Calculated properties

crystal & symmetry & case & theory & computed band-gap energy [eV] \\
\hline
BeZn3Te4 & I-42m & under biaxial strain of +1% in the (001) plane & DSH & 3.0 \\